Calculated properties

compound  case  method  remark  result
AlMe2Cl adsorbed on amorphous SiO2 with 4.1 OH per nm²  coverage 0.69 per nm², intact  HSE06-D3//r2SCAN+rVV10  the same calculation in r2SCAN+rVV10 missed its lab check; one small patch, and a learned potential made the glass; the surface is metastable, as it has a lower form  Ead with ½ E([AlMe2Cl]2) as the gas-phase reference -0.84 eV
AlMe3 adsorbed on GaN(0001), with NH2 on three in four of the top Ga atoms and NH3 on the rest  coverage 0.95 per nm², intact  HSE06-D3//r2SCAN+rVV10  not checked against measurements; the slab has an unscreened polarization field  ΔE_ads relative to ½ Al2(CH3)6(g) -0.65 eV
AlMe2Cl/Si(100)-(2×1):H with one H on each dimer atom  coverage 0.85 per nm², intact  ωB97M-V//r2SCAN+rVV10  not checked against measurements  Ead with ½ E([AlMe2Cl]2) as the gas-phase reference 0.03 eV
AlMe2Cl adsorbed on Ge(100)-(2×1), with one SH and one H on each dimer, and every SH on the same side of the row  coverage 0.78 per nm², intact  r2SCAN+rVV10  not checked against measurements  Ead with ½ E([AlMe2Cl]2) as the gas-phase reference -0.30 eV
free-standing graphene sheet with a six-atom vacancy (one ring), O substituted at its 6 edge sites and one H2S molecule on top  -  RPBE-D3(0) on r2SCAN+rVV10 geometries  r2SCAN+rVV10 missed its lab check on the few such cases measured  physical adsorption energy (negative = energetically favorable) -0.240 eV
AlMe3 adsorbed on GaAs(110), with one OH on each top Ga and one H on each top As  coverage 0.74 per nm², intact  ωB97M-V//r2SCAN+rVV10  not checked against measurements; the surface is metastable, as it has a lower form; at best metastable, as a reacted form is lower in r2SCAN+rVV10  ΔE_ads relative to ½ Al2(CH3)6(g) -1.08 eV
AlMe3 adsorbed on AlN(10-10), with one F on each top Al and one H on each top N  coverage 1.08 per nm², intact  r2SCAN+rVV10  not checked against measurements  ΔE_ads relative to ½ Al2(CH3)6(g) -0.40 eV
AlMe2Cl adsorbed on hydroxylated monoclinic HfO2(-111), with 2.3 terminal OH, 2.3 bridging OH and 2.3 H2O per nm²  coverage 0.76 per nm², intact  RPBE-D3//r2SCAN+rVV10  not checked against measurements; a bond of the surface opens  Ead with ½ E([AlMe2Cl]2) as the gas-phase reference -1.21 eV